DFT results

Crystal, Space group, System, Theory, Energy of formation [eV]
Sr4Bi2O, I4mm, "neutral O vacancy, O-rich", r2SCAN+rVV10, 6.49